Cu9Au2Zn (P4/mmm) | r2SCAN | absorption cross section per unit volume of a small sphere in water from 400 to 700 nm 29 μm²/μm³ | absorption cross section per unit volume of a small sphere in water from 700 to 1350 nm 0.94 μm²/μm³
PSi2Zr6 (P-62m) | r2SCAN | calculated energy gap 0.0 eV